First-principles data

MACE-MPA-0 (machine-learned potential) gives a tetragonal Ta2W(110) slab [P4/mmm, #123] (9.2 Å thick) a surface formation energy of 2.63 J/m².
MACE-MPA-0 (machine-learned potential) gives an orthorhombic ZrTi4N5(001) slab [Immm, #71] (7.6 Å thick) a surface formation energy of 2.43 J/m².
PET-OMAD-S (machine-learned potential) gives the (010) surface of WRuO4 [Cmmm] (13.7 Å film) a surface formation energy of 1.22 J/m².
revPBE predicts that the (110) surface of ZrTi2N2O [I4mm] (6.6 Å film) (remark: doubtful: it includes the strain energy of another functional's geometry) has a surface formation energy of 0.94 J/m².